First-principles data

## a-InGaZnO<sub>4</sub> (low density, 5.53 g/cc), O atom (bonded to 2 In and 2 Zn at 1.98 to 2.19 Å), defect-free quenched configuration #1
r2SCAN with semicore states results
remark: such values missed their lab check; a learned potential made the glass
C_Q(¹⁷O): -3.97 MHz